First-principles data

| formula | case | theory | remark | average O-Pd ICOHP for added O at an fcc hollow site bonded to 3 Pd [eV] | mean ICOBI bond order of the O–Pd bonds of an fcc-site O adatom bonded to 3 Pd |
|---|---|---|---|---|---|
| clean Pd(111) surface after uptake of 1.3 O atoms/nm² | surface unit cell of 0.79 nm² | r2SCAN+rVV10 | from a provisional projection; its electronic state is in doubt; r2SCAN+rVV10's magnetism here may be an artefact | -3.07 | 0.42 |